compound	symmetry	case	method	calculated electronic band gap [eV]
Ta5Nb3	P4/mmm, no. 123	-	HSE	0.00
BaAlSnH	-	(11-20) film, about 11 Å thick (on the ordered crystal's own axes)	HISS	0.65
MgYPd2	P4/mmm, no. 123	-	GGA-PBEsol	0.00
CoIn2	-	(101)-oriented film, approx. thickness 8 Å, Ni instead of the outermost Co	HSE	0.00